monoclinic RhCuLi2O4 in P2/m, #10; r2SCAN+U; site moments (Cu): 0.59 μB; site moments (Rh): -0.49 μB
tetragonal Al2PtFe in P4/mmm, #123; r²SCAN; site moments (Fe): 2.25 μB; site moments (Al): -0.05 μB
monoclinic NpNaKO3 in P21/m, #11; r²SCAN; site moments (Np): 2.46 μB
LiPbTiF6 in Cc; r2SCAN+U; site moments (Ti): 0.71 μB